Relaxed structures from a DFT study of these cases:
- a 2-atom Ta cluster on monolayer MoTe2
- a single Ta adatom on monolayer MoTe2
- a 3-atom Ta cluster on monolayer MoTe2
- a 4-atom Ta cluster on monolayer MoTe2
- a 5-atom Ta cluster on monolayer MoTe2
- a 6-atom Ta cluster on monolayer MoTe2

They can include metastable forms and reference structures, such as a clean host or a free molecule. Learned potentials proposed many of the starting structures, and made any amorphous part.

A slab (Mo16TaTe32, net moment 5 μB), relaxed in r2SCAN+rVV10:
49
Lattice="14.1584 0 0 7.0792 12.2615 0 0 0 22.1" pbc="T T F"
Te 5.312 1.02 1.98
Te 8.849 1.021 1.983
Te 12.386 1.02 1.98
Te 7.074 4.084 1.981
Te 10.624 4.084 1.981
Te 5.304 7.149 1.981
Te 12.394 7.149 1.981
Te 8.849 7.153 2.001
Te 15.928 7.156 1.981
Te 7.079 10.224 1.981
Te 10.618 10.224 1.981
Te 14.159 10.219 1.983
Te 17.697 10.218 1.983
Te 1.77 1.048 2.064
Te 3.517 4.074 2.064
Te 14.181 4.074 2.063
Mo 7.076 0.001 3.778
Mo 10.623 0.002 3.778
Mo 5.344 3.035 3.794
Mo 12.354 3.034 3.793
Mo 8.849 3.072 3.773
Mo 7.066 6.123 3.784
Mo 10.632 6.123 3.784
Mo 14.168 6.176 3.794
Mo 17.689 6.176 3.794
Mo 5.315 9.192 3.773
Mo 8.849 9.211 3.784
Mo 12.383 9.193 3.772
Mo 15.928 9.193 3.778
Mo 10.662 12.247 3.793
Mo 21.194 12.247 3.794
Mo 1.77 3.066 3.886
Te 1.77 0.89 5.642
Te 5.331 1.009 5.603
Te 8.849 1.021 5.565
Te 12.367 1.01 5.603
Te 7.104 4.086 5.583
Te 10.594 4.085 5.583
Te 3.654 4.153 5.643
Te 14.044 4.153 5.642
Te 5.321 7.175 5.583
Te 8.849 7.153 5.567
Te 12.378 7.176 5.583
Te 15.928 7.178 5.603
Te 7.065 10.197 5.583
Te 10.633 10.197 5.583
Te 14.159 10.218 5.566
Te 17.697 10.219 5.565
Ta 1.77 3.066 7.211

A slab (Mo16TaTe32, net moment 1 μB), relaxed in r2SCAN+rVV10:
49
Lattice="14.1584 0 0 7.0792 12.2615 0 0 0 22.1" pbc="T T F"
Te 1.77 0.966 1.856
Te 12.382 0.958 1.861
Te 3.587 4.112 1.872
Te 7.075 4.097 1.948
Te 10.561 4.113 1.861
Te 12.34 7.181 1.856
Te 15.974 7.182 1.872
Te 10.599 10.207 1.938
Te 17.704 10.209 1.948
Te 5.291 1.033 1.984
Te 8.874 1.036 2.003
Te 5.289 7.141 2.018
Te 8.855 7.138 2.016
Te 7.07 10.23 2.016
Te 14.159 10.196 1.984
Te 14.15 4.082 2.143
Mo 1.973 2.94 3.677
Mo 12.169 2.938 3.67
Mo 5.304 3.123 3.749
Mo 14.151 6.37 3.677
Mo 12.334 9.16 3.738
Mo 15.976 9.162 3.749
Mo 10.561 12.232 3.738
Mo 14.152 12.258 3.747
Mo 14.158 0.097 3.752
Mo 8.852 3.142 3.755
Mo 7.066 6.093 3.781
Mo 10.703 6.082 3.752
Mo 17.614 6.082 3.768
Mo 8.873 9.21 3.771
Mo 19.428 9.204 3.781
Mo 17.765 12.226 3.755
Ta 14.139 4.077 5.053
Te 5.286 1.028 5.511
Te 8.868 1.033 5.506
Te 5.273 7.131 5.546
Te 8.881 7.13 5.529
Te 14.151 10.195 5.511
Te 7.075 10.257 5.529
Te 1.766 1.054 5.581
Te 12.409 1.064 5.589
Te 3.483 4.068 5.592
Te 7.071 4.08 5.587
Te 10.665 4.084 5.589
Te 12.415 7.133 5.581
Te 15.883 7.113 5.592
Te 10.622 10.22 5.571
Te 17.687 10.214 5.587
Te 14.334 4.187 7.684

A slab (Mo16TaTe32, net moment 5 μB), relaxed in PBEsol:
49
Lattice="13.9651 0 0 6.9826 12.0942 0 0 0 21.7983" pbc="T T F"
Te 5.239 1.007 1.914
Te 8.728 1.006 1.921
Te 12.217 1.006 1.914
Te 6.975 4.028 1.917
Te 10.481 4.028 1.917
Te 5.23 7.051 1.917
Te 8.728 7.055 1.942
Te 12.226 7.05 1.917
Te 15.711 7.058 1.914
Te 6.983 10.087 1.917
Te 10.473 10.087 1.917
Te 13.966 10.079 1.921
Te 17.455 10.079 1.921
Te 1.746 1.04 2.011
Te 3.463 4.015 2.011
Te 13.994 4.015 2.011
Mo 6.977 0.003 3.724
Mo 10.479 0.003 3.724
Mo 5.273 2.991 3.743
Mo 8.728 3.03 3.718
Mo 12.183 2.99 3.743
Mo 6.966 6.038 3.731
Mo 10.49 6.038 3.731
Mo 13.975 6.095 3.743
Mo 17.446 6.095 3.743
Mo 5.242 9.067 3.718
Mo 8.728 9.089 3.731
Mo 12.214 9.067 3.718
Mo 15.711 9.064 3.724
Mo 10.52 12.079 3.743
Mo 20.901 12.08 3.743
Mo 1.746 3.023 3.852
Te 8.728 1.006 5.521
Te 7.012 4.03 5.542
Te 10.445 4.03 5.542
Te 5.251 7.081 5.542
Te 8.728 7.055 5.519
Te 12.206 7.081 5.542
Te 6.967 10.054 5.542
Te 10.49 10.053 5.542
Te 13.967 10.079 5.521
Te 17.455 10.079 5.521
Te 1.746 0.857 5.596
Te 5.257 0.996 5.566
Te 12.199 0.996 5.566
Te 3.622 4.107 5.596
Te 13.834 4.107 5.596
Te 15.711 7.079 5.566
Ta 1.746 3.024 7.131

A slab (Mo16TaTe32, net moment 5 μB), relaxed in rev-vdW-DF2:
49
Lattice="14.1524 0 0 7.0762 12.2564 0 0 0 22.0907" pbc="T T F"
Te 1.769 1.048 2.05
Te 5.31 1.02 1.96
Te 8.845 1.021 1.966
Te 12.381 1.02 1.96
Te 7.071 4.082 1.962
Te 10.62 4.082 1.962
Te 5.301 7.146 1.962
Te 8.845 7.149 1.987
Te 12.389 7.146 1.962
Te 15.921 7.153 1.96
Te 7.076 10.22 1.963
Te 10.614 10.22 1.962
Te 14.153 10.214 1.966
Te 17.69 10.214 1.966
Te 3.515 4.072 2.05
Te 14.176 4.072 2.05
Mo 7.072 0.002 3.775
Mo 10.619 0.003 3.775
Mo 5.343 3.033 3.792
Mo 12.347 3.033 3.792
Mo 8.845 3.071 3.771
Mo 7.06 6.119 3.782
Mo 10.63 6.119 3.782
Mo 14.161 6.175 3.792
Mo 17.682 6.175 3.792
Mo 5.313 9.189 3.771
Mo 8.845 9.21 3.782
Mo 12.377 9.189 3.771
Mo 15.921 9.188 3.775
Mo 10.659 12.241 3.792
Mo 21.184 12.241 3.792
Mo 1.769 3.064 3.889
Te 5.328 1.009 5.619
Te 8.845 1.02 5.578
Te 12.362 1.01 5.619
Te 7.103 4.084 5.599
Te 10.587 4.084 5.599
Te 8.845 7.149 5.578
Te 5.32 7.174 5.599
Te 12.371 7.174 5.599
Te 15.921 7.174 5.619
Te 7.062 10.191 5.599
Te 10.629 10.191 5.599
Te 14.154 10.214 5.579
Te 17.689 10.215 5.578
Te 1.769 0.883 5.654
Te 3.658 4.155 5.654
Te 14.033 4.154 5.654
Ta 1.769 3.064 7.22

A slab (Mo16Ta2Te32), relaxed in r2SCAN+rVV10:
50
Lattice="14.1584 0 0 7.0792 12.2615 0 0 0 22.1" pbc="T T F"
Te 1.771 1.013 1.994
Te 5.307 1.014 1.994
Te 8.847 1.021 1.973
Te 12.389 1.024 1.974
Te 3.539 4.081 1.983
Te 7.06 4.086 1.963
Te 14.175 4.085 1.973
Te 5.306 7.155 1.983
Te 15.933 7.155 1.98
Te 7.081 10.219 1.986
Te 10.622 10.208 1.995
Te 14.155 10.215 1.991
Te 17.699 10.229 2.01
Te 10.622 4.137 2.09
Te 8.856 7.14 2.059
Te 12.385 7.143 2.055
Mo 10.619 0.033 3.789
Mo 8.78 3.044 3.776
Mo 12.452 3.036 3.786
Mo 1.771 3.065 3.78
Mo 5.312 3.069 3.778
Mo 7.03 6.09 3.793
Mo 14.21 6.1 3.793
Mo 17.696 6.133 3.774
Mo 5.323 9.193 3.788
Mo 8.84 9.227 3.798
Mo 12.395 9.219 3.806
Mo 15.918 9.189 3.787
Mo 10.617 12.247 3.789
Mo 14.173 12.259 3.781
Mo 21.222 12.259 3.78
Mo 10.623 6.196 3.896
Te 1.769 1.018 5.569
Te 5.309 1.021 5.567
Te 8.839 1.022 5.591
Te 12.398 1.013 5.599
Te 10.613 3.992 5.571
Te 3.542 4.082 5.569
Te 7.058 4.068 5.607
Te 14.186 4.069 5.602
Te 5.277 7.153 5.583
Te 8.704 7.193 5.609
Te 12.531 7.189 5.614
Te 15.962 7.153 5.586
Te 7.063 10.242 5.592
Te 10.616 10.22 5.603
Te 14.176 10.241 5.59
Te 17.699 10.228 5.566
Ta 10.588 6.296 7.327
Ta 10.406 4.165 8.223

A slab (Mo16Ta2Te32), relaxed in r2SCAN+rVV10:
50
Lattice="14.1584 0 0 7.0792 12.2615 0 0 0 22.1" pbc="T T F"
Te 12.33 1.043 1.921
Te 7.068 10.156 1.92
Te 5.308 1.043 2.007
Te 8.817 1.031 1.969
Te 3.556 4.074 2.009
Te 7.124 4.113 1.952
Te 10.657 4.105 2.007
Te 5.301 7.119 1.971
Te 15.909 7.138 1.989
Te 8.883 7.178 2.007
Te 12.414 7.168 2.027
Te 14.136 10.208 1.99
Te 17.667 10.2 1.963
Te 1.747 1.009 2.098
Te 14.208 4.059 2.068
Te 10.618 10.276 2.067
Mo 10.599 0.005 3.739
Mo 5.304 9.176 3.739
Mo 21.039 12.146 3.724
Mo 12.391 3.016 3.806
Mo 5.388 3.11 3.777
Mo 8.862 3.084 3.772
Mo 7.103 6.132 3.772
Mo 10.645 6.146 3.809
Mo 14.181 6.139 3.826
Mo 17.677 6.14 3.781
Mo 8.807 9.223 3.806
Mo 12.405 9.212 3.826
Mo 15.909 9.184 3.78
Mo 14.158 12.24 3.781
Mo 3.609 0.055 3.85
Mo 1.85 3.098 3.853
Te 5.315 7.164 5.55
Te 17.69 10.213 5.535
Te 1.45 0.838 5.554
Te 8.863 1.021 5.55
Te 12.295 0.988 5.591
Te 5.445 1.137 5.64
Te 3.709 4.146 5.643
Te 7.151 4.128 5.584
Te 10.631 4.086 5.584
Te 14.18 4.065 5.637
Te 8.854 7.165 5.584
Te 12.402 7.161 5.616
Te 15.942 7.165 5.608
Te 7.003 10.154 5.592
Te 10.611 10.25 5.637
Te 14.176 10.224 5.607
Ta 3.39 0.518 7.23
Ta 2.139 2.679 7.229

A slab (Mo16Ta2Te32), relaxed in r2SCAN+rVV10:
50
Lattice="14.1584 0 0 7.0792 12.2615 0 0 0 22.1" pbc="T T F"
Te 1.772 1.018 1.999
Te 5.312 1.022 2.012
Te 8.847 1.026 2.005
Te 12.388 1.003 1.981
Te 3.547 4.087 1.999
Te 7.082 4.086 2.003
Te 10.619 4.084 2.005
Te 14.175 4.081 1.994
Te 5.307 7.15 2.006
Te 8.827 7.164 1.967
Te 12.395 7.162 2.001
Te 15.938 7.158 1.995
Te 7.078 10.218 2.003
Te 10.619 10.218 2.001
Te 14.158 10.222 2.002
Te 17.692 10.22 2.01
Mo 10.621 0.01 3.799
Mo 14.151 0.002 3.795
Mo 12.414 3.032 3.774
Mo 1.788 3.057 3.792
Mo 5.312 3.074 3.8
Mo 8.833 3.058 3.806
Mo 7.089 6.134 3.794
Mo 14.179 6.124 3.784
Mo 17.694 6.13 3.799
Mo 10.575 6.166 3.764
Mo 5.309 9.196 3.796
Mo 8.849 9.184 3.792
Mo 12.389 9.218 3.8
Mo 15.92 9.193 3.801
Mo 10.613 12.257 3.797
Mo 14.166 12.258 3.803
Te 1.769 1.016 5.591
Te 5.308 1.022 5.588
Te 8.849 1.018 5.602
Te 12.39 1.017 5.601
Te 3.544 4.087 5.596
Te 7.073 4.094 5.599
Te 10.638 4.101 5.552
Te 14.152 4.082 5.59
Te 12.377 7.143 5.559
Te 5.312 7.151 5.588
Te 8.841 7.157 5.606
Te 15.93 7.153 5.597
Te 7.081 10.217 5.586
Te 10.609 10.221 5.594
Te 14.16 10.223 5.602
Te 17.697 10.22 5.589
Ta 12.265 5.136 7.606
Ta 11.503 5.271 9.676

A slab (Mo16Ta2Te32), relaxed in PBEsol:
50
Lattice="13.9651 0 0 6.9826 12.0942 0 0 0 21.7983" pbc="T T F"
Te 12.153 1.03 1.842
Te 6.968 10.01 1.841
Te 5.223 1.029 1.941
Te 8.682 1.012 1.91
Te 3.504 4.009 1.941
Te 7.023 4.055 1.892
Te 10.521 4.051 1.938
Te 5.217 7.014 1.91
Te 15.694 7.038 1.931
Te 8.769 7.086 1.939
Te 13.942 10.073 1.931
Te 17.421 10.058 1.896
Te 14.039 3.992 2.026
Te 12.251 7.073 1.959
Te 10.478 10.162 2.025
Te 1.716 0.991 2.065
Mo 10.454 0.002 3.678
Mo 8.751 3.041 3.712
Mo 12.224 2.962 3.748
Mo 5.298 3.059 3.725
Mo 17.43 6.04 3.737
Mo 7.009 6.059 3.712
Mo 5.229 9.053 3.678
Mo 8.678 9.106 3.748
Mo 15.692 9.059 3.73
Mo 20.716 11.96 3.663
Mo 13.944 12.075 3.737
Mo 3.571 0.088 3.826
Mo 1.863 3.049 3.826
Mo 10.509 6.067 3.751
Mo 13.986 6.061 3.776
Mo 12.242 9.081 3.776
Te 1.4 0.808 5.482
Te 8.745 1.007 5.5
Te 10.492 4.03 5.534
Te 7.062 4.077 5.523
Te 5.244 7.07 5.5
Te 8.737 7.072 5.534
Te 17.449 10.074 5.489
Te 12.12 0.972 5.556
Te 5.393 1.145 5.632
Te 13.984 4.006 5.584
Te 3.689 4.099 5.631
Te 12.233 7.062 5.578
Te 15.725 7.066 5.57
Te 6.901 10.01 5.556
Te 10.462 10.107 5.585
Te 13.983 10.085 5.57
Ta 2.079 2.639 7.15
Ta 3.324 0.482 7.151

A slab (Mo16Ta2Te32), relaxed in rev-vdW-DF2:
50
Lattice="14.1524 0 0 7.0762 12.2564 0 0 0 22.0907" pbc="T T F"
Te 12.322 1.039 1.894
Te 7.118 4.11 1.933
Te 7.061 10.152 1.894
Te 17.658 10.195 1.944
Te 5.298 1.042 1.99
Te 8.805 1.027 1.953
Te 3.552 4.067 1.99
Te 10.657 4.103 1.984
Te 5.292 7.112 1.953
Te 15.905 7.134 1.973
Te 8.882 7.178 1.984
Te 12.411 7.166 2.001
Te 14.131 10.207 1.973
Te 1.741 1.005 2.101
Te 14.217 4.049 2.062
Te 10.615 10.287 2.062
Mo 10.594 0.004 3.733
Mo 5.3 9.173 3.733
Mo 21.011 12.131 3.722
Mo 12.388 3.006 3.799
Mo 5.376 3.104 3.775
Mo 8.864 3.082 3.764
Mo 7.101 6.135 3.764
Mo 10.647 6.147 3.801
Mo 14.172 6.14 3.824
Mo 17.666 6.129 3.784
Mo 8.798 9.226 3.799
Mo 12.404 9.204 3.824
Mo 15.902 9.181 3.779
Mo 14.141 12.236 3.784
Mo 3.612 0.076 3.868
Mo 1.873 3.09 3.868
Te 17.682 10.209 5.547
Te 1.434 0.828 5.567
Te 8.86 1.021 5.56
Te 12.284 0.987 5.611
Te 7.154 4.13 5.585
Te 10.632 4.085 5.591
Te 14.174 4.064 5.639
Te 5.314 7.162 5.559
Te 8.854 7.165 5.591
Te 12.396 7.157 5.632
Te 15.934 7.161 5.624
Te 6.997 10.144 5.611
Te 10.607 10.242 5.639
Te 14.169 10.219 5.624
Te 5.455 1.15 5.676
Te 3.723 4.149 5.676
Ta 3.38 0.515 7.252
Ta 2.137 2.67 7.252

A slab (Mo16Ta2Te32), relaxed in PBEsol:
50
Lattice="13.9651 0 0 6.9826 12.0942 0 0 0 21.7983" pbc="T T F"
Te 1.741 1.012 1.933
Te 5.232 1.009 1.919
Te 8.73 1.005 1.917
Te 12.218 1.013 1.922
Te 3.485 4.034 1.932
Te 6.973 4.019 1.903
Te 13.954 4.036 1.927
Te 5.236 7.053 1.904
Te 15.708 7.053 1.919
Te 6.984 10.08 1.904
Te 10.481 10.095 1.895
Te 13.969 10.079 1.918
Te 10.464 4.051 2.005
Te 12.197 7.054 2.007
Te 17.469 10.072 1.952
Te 8.776 7.027 2.05
Mo 6.986 0.001 3.718
Mo 10.476 0.017 3.734
Mo 5.244 3.02 3.725
Mo 8.672 2.997 3.745
Mo 12.238 3.005 3.748
Mo 15.693 3.034 3.734
Mo 6.914 5.997 3.733
Mo 13.997 6.038 3.745
Mo 17.463 6.066 3.724
Mo 5.273 9.047 3.735
Mo 12.207 9.139 3.744
Mo 15.699 9.058 3.733
Mo 8.748 9.157 3.727
Mo 10.48 12.083 3.725
Mo 20.936 12.08 3.724
Mo 10.533 6.009 3.874
Te 1.744 1.008 5.52
Te 5.233 1.008 5.526
Te 8.71 0.975 5.546
Te 12.234 0.98 5.547
Te 3.489 4.033 5.52
Te 8.629 7.116 5.51
Te 15.742 7.055 5.547
Te 13.984 10.112 5.543
Te 17.468 10.072 5.516
Te 10.434 3.863 5.582
Te 6.955 4.019 5.571
Te 13.962 4.033 5.562
Te 5.219 7.049 5.559
Te 12.349 7.172 5.571
Te 6.984 10.095 5.555
Te 10.469 10.105 5.58
Ta 10.584 6 7.233
Ta 8.845 7.122 8.158

A slab (Mo16Ta2Te32), relaxed in rev-vdW-DF2:
50
Lattice="14.1524 0 0 7.0762 12.2564 0 0 0 22.0907" pbc="T T F"
Te 7.066 4.074 1.946
Te 10.62 10.229 1.947
Te 1.763 1.026 1.975
Te 5.304 1.024 1.963
Te 8.846 1.017 1.963
Te 12.381 1.024 1.966
Te 3.531 4.088 1.976
Te 10.605 4.103 2.047
Te 14.142 4.091 1.972
Te 5.308 7.147 1.951
Te 12.365 7.15 2.046
Te 15.918 7.149 1.967
Te 7.077 10.214 1.95
Te 14.158 10.215 1.961
Te 17.701 10.207 1.994
Te 8.891 7.123 2.088
Mo 10.616 0.013 3.785
Mo 8.787 3.039 3.794
Mo 12.405 3.044 3.796
Mo 5.315 3.063 3.775
Mo 15.904 3.074 3.785
Mo 7.014 6.076 3.782
Mo 14.18 6.12 3.796
Mo 17.696 6.144 3.775
Mo 5.339 9.175 3.786
Mo 15.91 9.184 3.786
Mo 8.857 9.272 3.782
Mo 12.379 9.255 3.793
Mo 21.218 12.243 3.775
Mo 10.619 12.253 3.774
Mo 14.154 12.254 3.771
Mo 10.675 6.094 3.918
Te 1.767 1.022 5.578
Te 5.303 1.024 5.583
Te 8.826 0.989 5.601
Te 12.398 0.995 5.604
Te 10.578 3.925 5.631
Te 3.536 4.087 5.577
Te 7.05 4.072 5.627
Te 14.15 4.087 5.618
Te 5.291 7.143 5.611
Te 8.754 7.202 5.576
Te 15.951 7.15 5.604
Te 12.503 7.261 5.631
Te 7.074 10.231 5.612
Te 10.612 10.244 5.624
Te 14.171 10.245 5.603
Te 17.701 10.207 5.578
Ta 10.729 6.056 7.331
Ta 8.914 7.067 8.258

A slab (Mo16Ta3Te32, net moment 1 μB), relaxed in r2SCAN+rVV10:
51
Lattice="14.1584 0 0 7.0792 12.2615 0 0 0 22.1" pbc="T T F"
Te 1.754 0.997 1.924
Te 5.314 1.034 1.944
Te 8.882 0.992 1.947
Te 3.543 4.13 1.933
Te 7.015 4.135 1.861
Te 10.582 10.213 1.939
Te 14.214 10.227 1.907
Te 14.174 4.102 2.034
Te 5.314 7.16 2.047
Te 7.077 10.219 2.04
Te 17.704 10.205 2.017
Te 12.392 1.075 2.093
Te 10.605 4.035 2.097
Te 8.903 7.106 2.086
Te 15.881 7.142 2.064
Te 12.373 7.156 2.072
Mo 3.522 0.001 3.723
Mo 1.879 2.998 3.728
Mo 8.578 3.022 3.718
Mo 5.314 3.118 3.722
Mo 12.428 9.371 3.721
Mo 14.18 12.241 3.72
Mo 0.055 0.023 3.817
Mo 7.071 6.037 3.805
Mo 17.681 6.108 3.813
Mo 8.872 9.214 3.817
Mo 15.907 9.221 3.813
Mo 19.456 9.213 3.833
Mo 17.679 12.224 3.82
Mo 12.479 3.138 3.89
Mo 10.677 6.067 3.889
Mo 14.126 6.106 3.862
Te 5.315 1.033 5.481
Te 10.384 3.886 5.5
Te 1.843 0.996 5.586
Te 8.79 0.99 5.557
Te 12.39 1.005 5.634
Te 14.431 3.971 5.634
Te 3.594 4.057 5.569
Te 6.983 4.059 5.636
Te 5.318 7.134 5.588
Te 8.832 7.143 5.644
Te 15.923 7.166 5.629
Te 12.379 7.43 5.568
Te 7.094 10.23 5.607
Te 17.684 10.209 5.632
Te 10.629 10.289 5.565
Te 14.17 10.298 5.591
Ta 11.042 5.815 7.207
Ta 12.372 3.615 7.259
Ta 13.606 5.86 7.316

A slab (Mo16Ta3Te32, net moment 1 μB), relaxed in r2SCAN+rVV10:
51
Lattice="14.1584 0 0 7.0792 12.2615 0 0 0 22.1" pbc="T T F"
Te 5.308 7.1 1.929
Te 17.647 10.241 1.933
Te 1.784 1.019 2.022
Te 5.339 1.038 1.975
Te 8.876 1.037 2.012
Te 3.539 4.064 1.971
Te 7.107 4.106 2.015
Te 10.641 4.096 2.034
Te 14.136 4.079 1.983
Te 12.371 7.14 1.99
Te 15.906 7.14 1.975
Te 8.854 7.175 2.025
Te 10.626 10.233 2.013
Te 14.14 10.228 1.968
Te 12.421 1.006 2.054
Te 7.06 10.222 2.072
Mo 3.546 6.115 3.747
Mo 19.314 9.106 3.723
Mo 0.041 0.041 3.85
Mo 3.597 0.029 3.8
Mo 7.089 0.008 3.781
Mo 5.324 3.066 3.783
Mo 8.87 3.075 3.814
Mo 12.415 3.069 3.828
Mo 15.908 3.097 3.773
Mo 14.14 6.114 3.783
Mo 7.06 6.166 3.805
Mo 10.623 6.152 3.822
Mo 8.891 9.19 3.813
Mo 12.407 9.175 3.774
Mo 15.912 9.208 3.75
Mo 17.7 12.224 3.808
Te 15.926 7.15 5.539
Te 6.85 10.072 5.541
Te 8.854 1.016 5.591
Te 12.385 1.005 5.648
Te 1.896 1.085 5.616
Te 5.37 1.053 5.591
Te 3.542 4.104 5.56
Te 7.08 4.103 5.586
Te 10.633 4.099 5.612
Te 14.172 4.1 5.613
Te 5.254 7.116 5.586
Te 8.838 7.174 5.646
Te 12.406 7.159 5.602
Te 14.17 10.212 5.566
Te 17.638 10.186 5.586
Te 10.7 10.275 5.607
Ta 7.407 11.962 7.339
Ta 8.696 9.695 7.402
Ta 8.259 10.985 9.498

A slab (Mo16Ta3Te32, net moment 1 μB), relaxed in r2SCAN+rVV10:
51
Lattice="14.1584 0 0 7.0792 12.2615 0 0 0 22.1" pbc="T T F"
Te 10.455 10.125 1.588
Te 9.027 1.092 1.748
Te 12.467 1.064 1.82
Te 3.427 4.162 1.83
Te 8.816 7.076 1.823
Te 7.031 10.183 1.794
Te 10.643 4.028 1.893
Te 5.228 7.086 1.881
Te 12.34 7.077 1.862
Te 15.863 7.242 1.924
Te 17.643 10.261 1.932
Te 1.794 1.144 1.988
Te 7.152 3.97 2.042
Te 14.186 4.153 1.959
Te 13.94 10.191 2.333
Te 5.326 1.054 2.696
Mo 7.078 6.16 3.647
Mo 5.308 9.169 3.612
Mo 8.828 9.171 3.587
Mo 21.197 12.214 3.62
Mo 10.742 0.125 3.686
Mo 12.431 3.06 3.711
Mo 10.584 6.045 3.673
Mo 17.57 6.128 3.722
Mo 11.825 9.046 3.67
Mo 10.204 11.759 3.71
Mo 9.081 2.936 3.812
Mo 15.929 3.268 3.834
Mo 5.094 3.578 3.826
Mo 14.139 6.208 3.75
Mo 15.986 9.171 3.814
Mo 14.962 12.209 3.829
Ta 12.621 11.33 4.775
Ta 3.991 1.591 5.13
Ta 6.672 1.728 5.157
Te 5.274 7.169 5.429
Te 8.828 7.165 5.421
Te 7.049 10.152 5.401
Te 17.859 10.268 5.447
Te 12.486 1.025 5.493
Te 12.295 7.144 5.512
Te 1.472 1.003 5.58
Te 10.721 4.112 5.565
Te 14.103 4.173 5.566
Te 7.214 4.297 5.598
Te 15.894 7.188 5.589
Te 3.408 4.274 5.831
Te 10.399 10.05 5.806
Te 9.265 1.083 5.873
Te 14.721 10.271 6.051
Te 5.338 0.665 7.34

A slab (Mo16Ta3Te32, net moment 1 μB), relaxed in PBEsol:
51
Lattice="13.9651 0 0 6.9826 12.0942 0 0 0 21.7983" pbc="T T F"
Te 1.724 0.954 1.808
Te 5.236 1.008 1.844
Te 6.947 4.077 1.81
Te 14.021 10.085 1.809
Te 8.762 0.997 1.899
Te 3.484 4.067 1.896
Te 10.447 10.056 1.894
Te 12.238 1.073 2.027
Te 10.502 4.027 2.011
Te 13.955 4.057 2.014
Te 8.775 7.003 2.026
Te 12.203 7.034 2.012
Te 15.646 7.041 2.028
Te 5.242 7.064 1.963
Te 6.972 10.077 1.97
Te 17.46 10.07 1.964
Mo 3.464 0.025 3.652
Mo 1.824 2.872 3.657
Mo 5.271 3.034 3.651
Mo 8.563 3.034 3.657
Mo 12.307 9.212 3.656
Mo 13.954 12.058 3.651
Mo 0.074 0.029 3.753
Mo 6.965 5.973 3.753
Mo 3.499 6.059 3.764
Mo 8.723 9.067 3.763
Mo 15.652 9.123 3.754
Mo 19.198 9.068 3.781
Mo 17.465 12.083 3.764
Mo 12.245 3.088 3.855
Mo 10.516 5.989 3.854
Mo 13.897 6.042 3.854
Te 5.236 1.008 5.441
Te 8.657 0.99 5.478
Te 3.542 3.979 5.481
Te 10.494 10.149 5.483
Te 1.819 0.961 5.571
Te 12.238 0.987 5.597
Te 10.223 3.855 5.585
Te 14.245 3.903 5.581
Te 6.905 3.992 5.568
Te 5.25 7.038 5.573
Te 8.702 7.047 5.595
Te 15.72 7.082 5.596
Te 12.193 7.36 5.579
Te 6.991 10.097 5.566
Te 17.434 10.077 5.573
Te 13.967 10.166 5.57
Ta 12.264 3.571 7.293
Ta 10.925 5.741 7.29
Ta 13.472 5.814 7.291

A slab (Mo16Ta3Te32, net moment 1 μB), relaxed in rev-vdW-DF2:
51
Lattice="14.1524 0 0 7.0762 12.2564 0 0 0 22.0907" pbc="T T F"
Te 1.745 0.987 1.882
Te 5.307 1.021 1.884
Te 8.872 1.002 1.917
Te 3.539 4.119 1.919
Te 7.058 4.123 1.882
Te 10.586 10.198 1.92
Te 14.194 10.21 1.883
Te 5.308 7.158 2.004
Te 7.069 10.211 2.004
Te 17.698 10.209 2.003
Te 12.393 1.09 2.072
Te 10.638 4.092 2.057
Te 14.134 4.103 2.055
Te 8.9 7.107 2.072
Te 12.378 7.124 2.055
Te 15.857 7.123 2.073
Mo 3.524 0.012 3.7
Mo 1.853 2.968 3.704
Mo 8.719 3.034 3.703
Mo 5.324 3.07 3.7
Mo 12.425 9.312 3.705
Mo 14.15 12.239 3.701
Mo 0.051 0.011 3.803
Mo 10.597 0 3.805
Mo 3.547 6.116 3.807
Mo 7.061 6.078 3.802
Mo 5.309 9.193 3.824
Mo 8.851 9.205 3.806
Mo 15.887 9.232 3.802
Mo 12.395 3.141 3.908
Mo 10.676 6.083 3.909
Mo 14.079 6.098 3.91
Te 5.307 1.022 5.497
Te 1.837 0.99 5.592
Te 8.777 1 5.553
Te 12.39 1.001 5.636
Te 3.591 4.036 5.551
Te 7.014 4.042 5.591
Te 5.311 7.136 5.623
Te 8.823 7.152 5.638
Te 15.935 7.168 5.637
Te 7.087 10.223 5.623
Te 17.677 10.219 5.622
Te 10.631 10.284 5.551
Te 14.147 10.288 5.592
Te 10.376 3.936 5.681
Te 14.402 3.957 5.689
Te 12.373 7.429 5.692
Ta 12.402 3.637 7.46
Ta 11.1 5.81 7.466
Ta 13.627 5.853 7.474

A slab (Mo16Ta3Te32, net moment 1 μB), relaxed in PBEsol:
51
Lattice="13.9651 0 0 6.9826 12.0942 0 0 0 21.7983" pbc="T T F"
Te 5.253 1.018 1.92
Te 3.484 4.011 1.908
Te 13.948 4.022 1.926
Te 5.236 7.004 1.863
Te 12.202 7.045 1.928
Te 15.692 7.044 1.922
Te 13.943 10.083 1.91
Te 17.412 10.101 1.866
Te 1.756 1.004 1.954
Te 8.756 1.019 1.954
Te 12.247 1 1.959
Te 7.006 4.049 1.955
Te 10.499 4.044 1.977
Te 8.734 7.077 1.954
Te 6.974 10.078 2.032
Te 10.475 10.09 1.954
Mo 6.987 0 3.729
Mo 5.237 3.029 3.729
Mo 15.696 3.047 3.725
Mo 3.507 6.031 3.699
Mo 13.944 6.033 3.733
Mo 6.964 6.091 3.749
Mo 12.23 9.047 3.726
Mo 19.04 8.975 3.675
Mo 15.702 9.091 3.701
Mo 3.526 0.021 3.753
Mo 13.981 0.075 3.787
Mo 8.749 3.033 3.759
Mo 12.249 3.011 3.771
Mo 10.474 6.078 3.77
Mo 8.795 9.042 3.78
Mo 17.484 12.056 3.75
Te 6.787 9.964 5.429
Te 5.291 1.039 5.544
Te 8.737 0.997 5.537
Te 3.491 4.048 5.524
Te 6.978 4.045 5.535
Te 15.712 7.055 5.495
Te 13.977 10.071 5.525
Te 12.202 0.993 5.621
Te 1.856 1.07 5.594
Te 10.492 4.042 5.56
Te 13.979 4.043 5.568
Te 5.191 7.024 5.556
Te 8.705 7.05 5.618
Te 12.235 7.06 5.566
Te 10.57 10.139 5.59
Te 17.407 10.053 5.554
Ta 8.559 9.475 7.347
Ta 7.25 11.757 7.339
Ta 7.921 10.636 9.425
